First-principles data

Task: estimate the HISS result for W on Zn's site with added H near the interface of amorphous Al2O3 on amorphous InGaZn4O7 (2.7 Å into the amorphous InGaZn4O7 from interface 1) (remark: one site in one model; not checked against measurements).
Answer: energy released on binding a free H atom, with the defect in charge state +4 both before and after 0.65 eV

Task: estimate the DFT-HSE06 result for a C dangling bond (backed by three Si, a C adatom over a second-layer C) with added H near the interface of nitrided SiO2 on the polar faces of 4H-SiC (0.4 Å into the amorphous SiO2 from interface 1, the Si face, (0001), of 4H-SiC against nitrided SiO2) (remark: one site in one model; a lower structure may be missing; this method missed its lab check).
Answer: energy released on binding a free H atom, with the defect in charge state 0 both before and after 4.63 eV, hydrogen binding energy referenced to the isolated atom (Fermi energy at the center of the 4H-SiC bandgap, positive if favorable) 3.67 eV and hydrogen binding energy referenced to the isolated atom in the n-type limit (Fermi energy at the CBM of 4H-SiC, positive if favorable) 4.63 eV

Q: What does DFT-r2SCAN give for C on As's site with added H near the interface of Al2O3 on As-terminated In0.5Ga0.5As(001) (depth 3.8 Å in the In0.5Ga0.5As, upper As-terminated (001) face against Al2O3, interface 1) (remark: one site in one model; not checked against measurements)?
A: The energy released on binding a free H atom, with the defect in charge state -1 both before and after is 2.31 eV, the binding energy relative to an isolated H atom (positive if bound) with the Fermi level at the valence band maximum of In0.5Ga0.5As is 3.18 eV, the energy gain on capture of a neutral H atom from vacuum (Fermi level at the centre of the In0.5Ga0.5As gap, positive if exothermic) is 3.08 eV and the energy cost of removing the bound H as a free atom with EF at the conduction band edge of In0.5Ga0.5As is 2.99 eV.

Task: estimate the HISS result for oxygen vacancy with incorporated hydrogen near the interface between amorphous ZrO2 and the amorphous Al2O3 beneath it (5.2 Å deep in a-Al2O3, measured from interface 1) (remark: one site in one model; a nearby site is lower; a lower state of another sort isn't counted; a lower structure may be missing; the passivant doesn't stay bonded at the defect; includes a wider rearrangement of the stack; its depth differs with its charge; not checked against measurements).
Answer: Eb(H) at EF = EV of a-ZrO2 (vs. free H atom, Eb > 0 means bound) 7.36 eV and binding energy Eb referenced to an isolated H atom, positive for a bound state, for the Fermi level at the middle of the amorphous ZrO2 band gap 4.43 eV

Task: estimate the DFT-r2SCAN result for Ge on Ga's site with added H near the interface of Si3N4 on the polar faces of GaN (3.2 Å into the GaN from interface 1, the Ga face, (0001), of GaN against Si3N4) (remark: one site in one model; the passivant doesn't stay bonded at the defect; not checked against measurements).
Answer: binding energy relative to an isolated H atom (positive if bound) with the Fermi level at the valence band maximum of GaN 2.64 eV and energy gain on capture of a neutral H atom from vacuum (Fermi level at the centre of the GaN gap, positive if exothermic) 1.46 eV

Task: estimate the HISS result for V_Se+H near the a-Al2O3/1L-WSe2 interface (defect depth 1.6 Å from interface 1, host monolayer WSe2) (remark: one site in one model; includes a wider rearrangement of the stack; the passivant doesn't stay bonded at the defect; the defect moves or rebonds away from this site; its depth differs with its charge; not checked against measurements).
Answer: energy released on binding a free H atom, with the defect in charge state 0 both before and after 2.80 eV, binding energy relative to a free H atom, positive if bound, Fermi level at the valence-band top of 1L WSe2 3.70 eV and binding energy (positive if bound) relative to a free H atom, Fermi level at mid-gap of monolayer WSe2 2.80 eV

Q: What does HISS give for oxygen vacancy with incorporated hydrogen near the interface between amorphous HfO2 and the amorphous SiO2 beneath it (5.5 Å deep in a-SiO2, measured from interface 1) (remark: one site in one model; the passivant doesn't stay bonded at the defect; its depth differs with its charge; not checked against measurements)?
A: The energy required to remove the H atom to a free atom, with the Fermi level at the CBM of amorphous HfO2 is 3.03 eV.

Q: What does DFT-HSE06 give for near-interface N_O plus H in an a-Al2O3/a-In3GaZn2O8 stack (2.4 Å deep in a-In3GaZn2O8, measured from interface 1) (remark: one site in one model; includes a wider rearrangement of the stack; not checked against measurements)?
A: The energy released on binding a free H atom, with the defect in charge state +3 both before and after is 3.47 eV and the energy released on binding a free H atom, with the defect in charge state +2 both before and after is 3.69 eV.

Task: estimate the DFT-HSE06 result for near-interface C_O plus H in an a-SiO2/a-InGaZnO4 stack (6.7 Å deep in a-InGaZnO4, measured from interface 2) (remark: one site in one model; includes a wider rearrangement of the stack; an unsure charge correction; not checked against measurements).
Answer: energy released on binding a free H atom, with the defect in charge state +4 both before and after 1.95 eV

Q: What does DFT-r2SCAN give for C on Ga's site with added H near the interface of Al2O3 on GaN(0001) (Al2O3/GaN interface 1, gallium-polar (0001) orientation of the GaN, 1.3 Å into the GaN) (remark: one site in one model; not checked against measurements)?
A: The energy released on binding a free H atom, with the defect in charge state 0 both before and after is 3.97 eV, the energy released on binding a free H atom, with the defect in charge state -1 both before and after is 3.80 eV and the energy cost of removing the bound H as a free atom with EF at the conduction band edge of GaN is 3.97 eV.

Task: estimate the DFT-HSE06 result for the (V_O + H) complex near the SiO2/Si0.25Ge0.75(001) interface, Si0.25Ge0.75 relaxed (0.0 Å deep in a-SiO2, measured from interface 1) (remark: one site in one model; not checked against measurements).
Answer: energy released on binding a free H atom, with the defect in charge state 0 both before and after 1.03 eV, energy released on binding a free H atom, with the defect in charge state -1 both before and after 4.23 eV, binding energy relative to an isolated H atom (positive if bound) with the Fermi level at the valence band maximum of Si0.25Ge0.75 1.55 eV, energy gain on capture of a neutral H atom from vacuum (Fermi level at the centre of the Si0.25Ge0.75 gap, positive if exothermic) 1.34 eV and energy cost of removing the bound H as a free atom with EF at the conduction band edge of Si0.25Ge0.75 1.75 eV

Task: estimate the DFT-r2SCAN result for oxygen vacancy with incorporated hydrogen near the interface between amorphous HfO2 and the amorphous Al2O3 beneath it (1.9 Å deep in a-Al2O3, measured from interface 1) (remark: one site in one model; not checked against measurements).
Answer: energy released on binding a free H atom, with the defect in charge state +1 both before and after 3.95 eV and energy required to remove the H atom to a free atom, with the Fermi level at the CBM of amorphous HfO2 2.30 eV

Q: What does DFT-HSE06 give for the N_Si–H complex near the Si(001)/HfO2 interface (2.1 Å inside the Si from interface 1, where its top (001) surface meets HfO2) (remark: one site in one model; its depth differs with its charge; not checked against measurements)?
A: The energy released on binding a free H atom, with the defect in charge state +1 both before and after is 2.64 eV and the E_bind (isolated H atom reference, EF = E_VBM(Si), > 0 if bound) is 3.35 eV.

Task: estimate the HISS result for the sulfur vacancy with an added hydrogen atom near the interface of amorphous HfO2 deposited on monolayer WS2 (defect depth 1.5 Å from interface 1, host monolayer WS2) (remark: one site in one model; the passivant doesn't stay bonded at the defect; its depth differs with its charge; not checked against measurements).
Answer: energy released on binding a free H atom, with the defect in charge state 0 both before and after 3.31 eV, energy released on binding a free H atom, with the defect in charge state -1 both before and after 2.78 eV, binding energy relative to a free H atom, positive if bound, Fermi level at the valence-band top of 1L WS2 4.62 eV, binding energy (positive if bound) relative to a free H atom, Fermi level at mid-gap of monolayer WS2 3.55 eV and passivation energy relative to a free H atom (positive for binding), EF at the conduction-band edge of monolayer WS2 2.78 eV

Task: estimate the DFT-HSE06 result for the P_Si–H complex near the Si(001)/HfSiO4 interface (3.2 Å inside the Si from interface 1, where its top (001) surface meets HfSiO4) (remark: one site in one model; not checked against measurements).
Answer: energy released on binding a free H atom, with the defect in charge state 0 both before and after 2.31 eV and energy gained on binding a free hydrogen atom when the Fermi level lies at the conduction band minimum of silicon 2.31 eV

Task: estimate the HSE06+D3(BJ) result for H at an O vacancy near the interface of amorphous Al2O3 with SnO(001) (1.1 Å deep in a-Al2O3, measured from interface 1) (remark: one site in one model; not checked against measurements).
Answer: energy released on binding a free H atom, with the defect in charge state 0 both before and after 1.96 eV

Q: What does DFT-HSE06 give for the H-decorated •Ge≡Ge_3 center in the near-interface region of a GeO2/Ge(001) stack (0.8 Å on the germanium side of interface no. 1) (remark: one site in one model; a lower structure may be missing; not checked against measurements)?
A: The energy released on binding a free H atom, with the defect in charge state 0 both before and after is 3.03 eV, the E_bind (isolated H atom reference, EF = E_VBM(Ge), > 0 if bound) is 3.03 eV, the binding energy Eb with respect to a free H atom (EF at Ge mid-gap, Eb > 0 if bound) is 2.76 eV and the energy gained on binding a free hydrogen atom when the Fermi level lies at the conduction band minimum of germanium is 2.43 eV.

Task: estimate the DFT-HSE06 result for (V_O + H) near the interface of polar-oriented GaN with overlying SiO2 (1.2 Å into amorphous SiO2 from interface 1 (Ga face, (0001), of GaN)) (remark: one site in one model; not checked against measurements).
Answer: energy released on binding a free H atom, with the defect in charge state 0 both before and after 2.37 eV

Q: What does DFT-HSE06 give for near-interface N_O plus H in an a-HfO2/a-In2O3 stack (2.3 Å deep in a-In2O3, measured from interface 1) (remark: one site in one model; includes a wider rearrangement of the stack; the passivant doesn't stay bonded at the defect; its depth differs with its charge; not checked against measurements)?
A: The energy released on binding a free H atom, with the defect in charge state +5 both before and after is 3.31 eV, the energy released on binding a free H atom, with the defect in charge state +1 both before and after is 3.83 eV, the Eb(H) at EF = EV of a-In2O3 (vs. free H atom, Eb > 0 means bound) is 5.75 eV, the binding energy Eb referenced to an isolated H atom, positive for a bound state, for the Fermi level at the middle of the amorphous In2O3 band gap is 4.73 eV and the energy required to remove the H atom to a free atom, with the Fermi level at the CBM of amorphous In2O3 is 4.29 eV.

Q: What does HISS give for (V_O + H) near the interface of GaN(0001) with overlying Al2SiO5 (0.8 Å into amorphous Al2SiO5 from interface 1 (Ga face, (0001), of GaN)) (remark: one site in one model; a lower structure may be missing; the passivant doesn't stay bonded at the defect; not checked against measurements)?
A: The energy released on binding a free H atom, with the defect in charge state +2 both before and after is 0.58 eV, the binding energy relative to an isolated H atom (positive if bound) with the Fermi level at the valence band maximum of GaN is 5.22 eV and the energy gain on capture of a neutral H atom from vacuum (Fermi level at the centre of the GaN gap, positive if exothermic) is 3.19 eV.

Q: What does DFT-r2SCAN give for a •N≡Si2Ga dangling bond with an added H, near the interface of Si3N4 on polar-face Al0.25Ga0.75N (1.4 Å into amorphous Si3N4 from interface 1 (metal-polar Al0.25Ga0.75N(0001)/Si3N4)) (remark: one site in one model; the carrier is trapped on other atoms nearby; a lower structure may be missing; not checked against measurements)?
A: The energy released on binding a free H atom, with the defect in charge state 0 both before and after is 4.00 eV.

Task: estimate the HISS result for the H-decorated C_O defect in the near-interface region of a-Al2O3 on bixbyite In2O3(001) (0.4 Å deep in a-Al2O3, measured from interface 1) (remark: one site in one model; includes a wider rearrangement of the stack; the defect moves or rebonds away from this site; not checked against measurements).
Answer: energy released on binding a free H atom, with the defect in charge state +4 both before and after 1.86 eV

Task: estimate the HSE06+D3(BJ) result for the sulfur vacancy with an added hydrogen atom near the interface of amorphous Al2O3 deposited on monolayer MoS2 (defect depth 1.5 Å from interface 1, host monolayer MoS2) (remark: one site in one model; a broken-symmetry spin state; not checked against measurements).
Answer: energy released on binding a free H atom, with the defect in charge state -1 both before and after 2.85 eV

Q: What does HISS give for W on Ga's site with added H near the interface of amorphous Al2O3 on β-Ga2O3(-201) (2.3 Å into the β-Ga2O3 from interface 1) (remark: one site in one model; the passivant doesn't stay bonded at the defect; its depth differs with its charge; not checked against measurements)?
A: The energy released on binding a free H atom, with the defect in charge state +3 both before and after is 3.29 eV, the energy released on binding a free H atom, with the defect in charge state +2 both before and after is 2.67 eV, the energy released on binding a free H atom, with the defect in charge state +1 both before and after is 1.55 eV, the binding energy (positive if bound) relative to a free H atom (Fermi level at the VBM of β-Ga2O3) is 6.00 eV and the binding energy (positive if bound) relative to a free H atom (Fermi level at mid-gap of β-Ga2O3) is 3.33 eV.

Q: What does HISS give for Al on Ga's site with added H near the interface of amorphous Al2O3 on amorphous InGaZnO4 (2.6 Å into the amorphous InGaZnO4 from interface 2) (remark: one site in one model; not checked against measurements)?
A: The Eb(H) at EF = EV of a-InGaZnO4 (vs. free H atom, Eb > 0 means bound) is 6.44 eV, the binding energy Eb referenced to an isolated H atom, positive for a bound state, for the Fermi level at the middle of the amorphous InGaZnO4 band gap is 4.66 eV and the energy required to remove the H atom to a free atom, with the Fermi level at the CBM of amorphous InGaZnO4 is 2.88 eV.

Q: What does DFT-r2SCAN give for near-interface C_O plus H in an a-HfO2/a-InGaZnO4 stack (6.7 Å deep in a-InGaZnO4, measured from interface 1) (remark: one site in one model; includes a wider rearrangement of the stack; the passivant doesn't stay bonded at the defect; not checked against measurements)?
A: The energy released on binding a free H atom, with the defect in charge state +2 both before and after is 2.81 eV.